We ran HSE12 on the (11-20) surface of AlP3 (R-3m, No. 166) (film 10.6 angstroms in thickness) and found that its calculated band-gap energy is 0.7 eV.
When the (1 0 0) surface of SrZnBiSb (I4/mmm, No. 139) (film 9.0 angstroms in thickness) is calculated with HISS+SOC, the calculated band-gap energy is 0.0 eV.
When ZnIn2SnN4 (Pmm2, No. 25) is calculated with hybrid DFT (HSE06), the calculated band-gap energy is 0.3 eV.
We ran DFT-PBEsol on the (0 0 1) surface of Cu2Al (I41/amd, No. 141) (film 5.6 angstroms in thickness) and found that its calculated band-gap energy is 0.0 eV.
When the (0 1 0) surface of NaBi2NbO6 (P21/c, No. 14) (film 12.1 angstroms in thickness) is calculated with hybrid DFT (HSE06), the calculated band-gap energy is 3.8 eV.
When PbAt2 (R-3m, No. 166) is calculated with r²SCAN+rVV10, the calculated band-gap energy is 1.9 eV.
We ran DFT (r2SCAN) on MgLaSn (Fmmm, No. 69) and found that its calculated band-gap energy is 0.0 eV.
We ran hybrid DFT (HSE06) on the (11-20) surface of Ni2CuAl2 (P3m1, No. 156) (film 7.9 angstroms in thickness) and found that its calculated band-gap energy is 0.0 eV.
When BeHg3Te4 (Amm2, No. 38) is calculated with DFT (r2SCAN) (remark: doubtful), the calculated band-gap energy is 0.2 eV.
We ran hybrid DFT (HSE06) on the (100) surface of Y5SbBi4 (Immm) (4.4 Å film) and found that its calculated band-gap energy is 1.0 eV.
We ran DFT (r2SCAN) on the (1 0 0) surface of ordered In0.2Ga0.8As0.8Sb0.2 (Imm2, No. 44) (film 6.2 angstroms in thickness) and found that its calculated band-gap energy is 0.2 eV.
We ran hybrid DFT (HSE06) on the (110) surface of RuCoGa2 (Fm-3m) (4.1 Å film) and found that its calculated band-gap energy is 0.0 eV.